{"compound": "surface reaction Al(CH3)2(ads) + MoCl4(ads) → Al(CH3)2Cl(ads) + MoCl3(ads) on Mo(111)", "method": "r2SCAN+rVV10//rev-vdW-DF2", "remark": "this method puts whole depositions too far uphill", "surface reaction energy ΔE, each adsorbate in its own cell [eV]": -2.16}
{"compound": "reaction TaH2(Cp)* → TaH(Cp)* + H* on Si-terminated TaSi2(10-12)", "method": "optB88-vdW//rev-vdW-DF2", "remark": "this method puts whole depositions too far uphill; the surface itself rearranges", "surface reaction energy ΔE, each adsorbate in its own cell [eV]": -0.13}
{"compound": "the reaction CH3CH* → CH3C* + H* on N-terminated ε-TaN(10-11)", "method": "rev-vdW-DF2", "remark": "not checked against measurements", "surface reaction energy ΔE, each adsorbate in its own cell [eV]": -0.69}
{"compound": "loss of a C atom from COH* to the Co/Si-terminated CoSi2(110) surface, leaving OH* + C*", "method": "RPBE//rev-vdW-DF2", "remark": "not checked against measurements", "surface reaction energy ΔE, each adsorbate in its own cell [eV]": -0.68}